initially bare Si(100), with buckled dimers (p(2×2)), after adsorbing 3.4 I per nm², 1.18 nm² cell by r2SCAN+rVV10 (remark: from a provisional projection) => baseline mean ICOHP per surviving Si–Si back bond, prior to modification, surface Si that goes on to bond 1 added I -5.59 eV, final-state average ICOHP of the unbroken back bonds to Si of surface Si atoms having 1 added I neighbours -5.22 eV
β-Si3N4(0001) (6.0 OH/nm², 6.0 NH/nm²) after uptake of 2.7 HF/nm², surface area of 1.50 nm² per cell by r2SCAN+rVV10 (remark: a rebuilt layer, which a real surface needn't reach; from a provisional projection; the starting surface has a lower form) => ICOHP_avg,before of retained N–Si back bonds for surface N that ends up bonded to 1 added H -8.23 eV, post-modification mean ICOHP of surviving back bonds to Si at surface N bonded to 1 added H -8.36 eV
4H-SiC(0001):H (one H per top Si atom) following adsorption of 4.1 HCl per square nanometre, surface area of 0.98 nm² per cell by r2SCAN+rVV10 (remark: a rebuilt layer, which a real surface needn't reach; from a provisional projection; on the hexagonally stacked one of this polytype's two terraces) => average ICOHP of the intact C–Si back bonds before surface modification (lifted surface C bonded to 1 added H) -7.02 eV, ICOHP on the modified surface averaged over the intact backbonds to Si neighbors of a raised surface C bearing 1 added H -7.03 eV